1. LiCaSi2 (space group Pnma, No. 62): r2SCAN DOS near EF (about ±0.4 eV) 0.270 states/eV per atom
2. SrNi2Ga2 (space group I4/mmm, No. 139): PBEsol E_form -0.39 eV atom⁻¹
3. Sb3Se4 (space group R-3m, No. 166), Br dopant on a Se site (Br_Se) (3-fold site), substitution level 1/16: r2SCAN+D3(BJ) unit cell dimension a 4.236 Å, c-axis length 37.12 Å, mean distance between the dopant and its 3 nearest neighbours 3.081 Å, volume change per atom 1.351 %
4. CrPd5Ru3 (space group Imm2, No. 44): AM05 DOS near EF (about ±0.4 eV) 1.087 states/eV per atom
5. LaPtNi2Pd2 (space group Cmmm, No. 65): r2SCAN+rVV10 DOS near EF (about ±0.4 eV) 0.885 states/eV per atom, ΔE_mix vs. Cmmm LaPtPd4 and Cmmm LaPtNi4 30.69 meV atom⁻¹
6. zinc telluride (space group P63mc, No. 186), (10-10) face, 3.7 Å slab: r2SCAN ionisation energy 5.67 eV; vs experiment: ZnTe (F-43m): ionisation energy = 5.79 eV
7. YUO4 (space group I41/amd, No. 141): HSE06 largest single-site spin moment (m_max) 0.886 Bohr magnetons
8. ordered Hg0.25Zn0.75Te (space group Cm, No. 8), (010) face, 10.9 Å slab: r2SCAN+D3(BJ) surface energy γ 0.38 J/m2
9. Fe5Co7 (space group P3m1), Mn substituting for Co (site 7 of 7), 14.3% Mn: r2SCAN unit cell dimension a 2.515 Å, c-axis length 25.42 Å, mean distance between the dopant and its 12 nearest neighbours 2.583 Å, volume change per atom 2.522 %
10. La2Rh2Ga (space group Cmce, No. 64), (110) face, 10.1 Å slab: vdW-DF2 DOS near EF (about ±0.2 eV) 0.929 states/eV per atom
11. Pd6S (space group P-31c), neutral Pd-on-S antisite, 42-atom cell: r2SCAN-L DOS near EF (about ±0.4 eV) 0.791 states/eV per atom
12. WMo2O6 (space group P42/mnm, No. 136): r2SCAN+rVV10 DOS near EF (about ±0.4 eV) 0.344 states/eV per atom
13. chromium phosphorus tetrasulfide (space group C2/m, No. 12), Ge dopant on a P site (Ge_P), substitution level 1/6: r2SCAN total spin magnetic moment of the cell 17 Bohr magnetons, largest single-site spin moment (m_max) 2.835 Bohr magnetons
14. Sc2Pt8As (space group P4/mmm, No. 123), neutral Pt-site vacancy (V_Pt) (site 3 of 3), cell size N_atoms = 33: r2SCAN mean radial displacement of the defect's first coordination shell (positive outward) -0.033 Å, maximum change in position of a host atom 0.067 Å
15. Pd3Pb2Se2 (space group R-3m, No. 166): HSE06 DOS near EF (about ±0.4 eV) 0.276 states/eV per atom
16. ScPt5P (space group P4/mmm, No. 123), neutral Pt antisite on the Sc site (Pt_Sc), cell size N_atoms = 28: LDA DOS near EF (about ±0.4 eV) 0.456 states/eV per atom